{"formula": "trigonal ordered Mg0.5Hg0.5Se0.75Te0.25", "sg": "P3m1, trigonal", "xc": "SevenNet-l3i5+D3(BJ) (machine-learned potential)", "lowest optical phonon at the zone centre (negative if imaginary) [cm⁻¹]": 17.60}
{"formula": "hexagonal ZnCd2S3", "sg": "P6_3mc, hexagonal", "xc": "GGA-PBEsol", "lowest optical phonon at the zone centre (negative if imaginary) [cm⁻¹]": 27.44}
{"formula": "RbClF2", "sg": "C2/m", "xc": "GGA-PBEsol", "lowest optical phonon at the zone centre (negative if imaginary) [cm⁻¹]": 70.84, "mean electronic relative permittivity": 2.116, "long-wavelength refractive index (mean over directions)": 1.455}
{"formula": "tetragonal Al2Ti6C", "sg": "P4/mmm, tetragonal", "xc": "GGA-PBEsol", "lowest optical phonon at the zone centre (negative if imaginary) [cm⁻¹]": 162.1}
{"formula": "orthorhombic GaTiSi", "sg": "Cmcm, orthorhombic", "case": "ε_[010] = -0.8%, uniaxial", "xc": "r²SCAN", "lowest optical phonon at the zone centre (negative if imaginary) [cm⁻¹]": 109.3}
{"formula": "ScVO4", "sg": "P2/c", "case": "-1.6% uniaxial strain along [010]", "xc": "r²SCAN", "lowest optical phonon at the zone centre (negative if imaginary) [cm⁻¹]": 106.6, "mean electronic relative permittivity": 6.068, "long-wavelength refractive index (mean over directions)": 2.463}
{"formula": "Li9NSe3", "sg": "Pm-3m", "case": "on the lattice of Li9NS3", "xc": "PET-OMat-S (machine-learned potential)", "lowest optical phonon at the zone centre (negative if imaginary) [cm⁻¹]": 137.2}
{"formula": "orthorhombic Al2InP3", "sg": "Imm2, orthorhombic", "xc": "r²SCAN", "lowest optical phonon at the zone centre (negative if imaginary) [cm⁻¹]": 96.69, "mean lattice thermal conductivity at 300 K [W/(m K)]": 33.37, "mean lattice thermal conductivity at 300 K with a single isotope of each element [W/(m K)]": 33.44}
{"formula": "tetragonal PtRuW2", "sg": "I4/mmm, tetragonal", "xc": "GGA-PBEsol", "lowest optical phonon at the zone centre (negative if imaginary) [cm⁻¹]": 129.3, "resistivity from phonons at 300 K (in the basal plane) [μΩ cm]": 8.758, "resistivity from phonons at 300 K (along c) [μΩ cm]": 11.05, "electron-phonon coupling constant λ": 0.364, "electrons' mean free path at 300 K [nm]": 11.32}
{"formula": "tetragonal Al2Cu2Ti", "sg": "I4/mmm, tetragonal", "xc": "GGA-PBEsol", "lowest optical phonon at the zone centre (negative if imaginary) [cm⁻¹]": 123.7}
{"formula": "rhombohedral RhYH6", "sg": "R-3m, rhombohedral", "xc": "r²SCAN", "lowest optical phonon at the zone centre (negative if imaginary) [cm⁻¹]": 77.56}
{"formula": "NiPtSn2", "sg": "P-3m1", "case": "on the lattice of NiPtBi2", "xc": "HSEsol", "lowest optical phonon at the zone centre (negative if imaginary) [cm⁻¹]": 95.09}
{"formula": "rhombohedral ordered In0.6Al0.4P0.6As0.4", "sg": "R3m, rhombohedral", "case": "at 6 GPa", "xc": "HSE", "lowest optical phonon at the zone centre (negative if imaginary) [cm⁻¹]": 34.99}
{"formula": "BaSr3O4", "sg": "Pm-3m", "case": "at 6 GPa", "xc": "r²SCAN", "lowest optical phonon at the zone centre (negative if imaginary) [cm⁻¹]": 75.28, "mean lattice thermal conductivity at 300 K [W/(m K)]": 7.803, "mean lattice thermal conductivity at 300 K with a single isotope of each element [W/(m K)]": 7.825}
{"formula": "orthorhombic Be3CdS3Se", "sg": "Pmm2, orthorhombic", "case": "ε_[100] = -3%, uniaxial", "xc": "DFT-LDA", "lowest optical phonon at the zone centre (negative if imaginary) [cm⁻¹]": 67.75}
{"formula": "B2NP", "sg": "P-4m2", "case": "at 4 GPa", "xc": "vdW-DF3-opt2", "lowest optical phonon at the zone centre (negative if imaginary) [cm⁻¹]": 408.3}